{"compound": "clean Cu(100)", "system": "surface Cu atom (bonded to 12 Cu, and to N of the adsorbate; 1.7 Å below the adsorbate-free surface's top heavy atom) beside adsorbed atomic N, θ = 0.99 nm⁻²", "method": "r2SCAN ΔSCF on r2SCAN+rVV10 geometries", "Cu 2p3/2 BE (vs. EF, one-point calibration to experiment) [eV]": 932.69, "Cu 2p3/2 binding energy shift relative to the substrate peak [eV]": -0.11, "initial-state component of the Cu 2p3/2 binding energy shift with respect to the substrate line [eV]": -0.13, "final-state relaxation term in BE(Cu 2p3/2) − BE(substrate Cu 2p3/2) [eV]": 0.02}